crystal	system	functional	remark	initial-state O 1s binding-energy shift (relative to its element's mean in the defect-free film) [eV]	initial-state O 1s binding-energy shift (relative to the same atom without the defect) [eV]
amorphous InGaZnO4 quenched at 270 K/ps	O atom (bonded to 2 In and 2 Zn; 2.89 Å from the defect) at interstitial H (charge +1; as a hydroxyl; nearest metals Ga at 2.5 Å, Ga at 2.6 Å, Ga at 2.7 Å, In at 2.8 Å and Zn at 2.8 Å)	r²SCAN	not checked against measurements; a learned potential made the glass; without the cell's charged background, about 0.2 eV higher per unit of positive charge; with the core hole its sign may differ	-0.34	0.03